Computed values

1. CuLaMgZn (space group F-43m): PET-MAD-S 1.6 (machine-learned potential) G_Hill 14.70 GPa, Young's modulus (Voigt–Reuss–Hill average) 40.42 GPa, elastic stiffness constant C11 73.74 GPa, elastic stiffness constant C12 43.99 GPa, elastic stiffness constant C44 14.58 GPa, ν (Hill average) 0.375
2. CsAu2F7 (space group C2/c): DFT-HSE06 formation energy per atom -1.5 eV atom⁻¹
3. Zr2PdAl3 (space group P63/mmc), (10-10) surface, 4.6 Å film: DFT-HSE06 electron work function 3.8 eV
4. low quartz (O2Si), gold-on-silicon substitution, 8.33% Au doping: DFT (LDA) calculated ε(lowest unoccupied) − ε(highest occupied) 0.000 eV